DFT results

* CaMnO6SeSr (space group I-4): vdW-DF2 (remark: not the ground state) calculated band gap 0.63 eV
* Ag2SSiTe2 (space group Cmc21): PBEsol hole mass (harmonic mean over directions) 0.535 m_e, shear modulus (Hill average) 14.67 GPa, Young's modulus (Hill average) 40.24 GPa, Poisson's ratio (Hill average) 0.372, longitudinal speed of sound in a polycrystal 3.558 km/s
* Br4GeK2 (space group C2/m), +1% biaxial strain in the (001) plane, other dimensions held: PBEsol calculated band gap 2.20 eV
* PYZn (space group P-6m2), on the lattice of YCuP: HSE06 density of states within about 0.2 eV of the Fermi level 0.106 states/eV per atom
* Cr3S5SeV (space group P1): GW (G0W0 from r2SCAN) (remark: not the ground state) calculated band gap 1.04 eV
* PdCu7 (space group Fm-3m): EAM (force field) (remark: without LO-TO splitting) highest zone-center phonon frequency 271 cm-1
* Cd3MgS2Se2 (space group R3m): HSE06 formation energy -0.95 eV/atom
* CsK3Rb2S2Se3Te (space group P1): HSE06 volume 38.8 Å³/atom
* Hf2GeN (space group P63/mmc): SevenNet-l3i5 (machine-learned potential) (remark: without LO-TO splitting) highest zone-center phonon frequency 412 cm-1
* AsGa2P (space group P3m1), -0.5% biaxial strain in the (0001) plane: r2SCAN volume 21.3 Å³/atom
* AgHgInS3 (space group Cm): PET-OMat-S (machine-learned potential) lowest optical phonon at the zone centre (negative if imaginary) 25.14 cm⁻¹
* KMnTe2 (space group I-4m2): PBEsol+SOC net magnetic moment 1.00 μB/atom
* CuMgPtTl (space group F-43m): r2SCAN lowest optical phonon at the zone centre (negative if imaginary) 71.89 cm⁻¹
* Zr2Au3 (space group P4/nmm): PBEsol (remark: without LO-TO splitting) highest zone-center phonon frequency 221 cm-1
* LiO4RbSe (space group F-43m): PBEsol Poisson's ratio (Hill average) 0.393
* GeMgSe2 (space group P-3m1): PET-OMAD-S (machine-learned potential) elastic constant C44 39.84 GPa, Poisson's ratio (Hill average) 0.271, longitudinal speed of sound in a polycrystal 4.521 km/s, transverse speed of sound in a polycrystal 2.533 km/s, elastic Debye temperature 302.1 K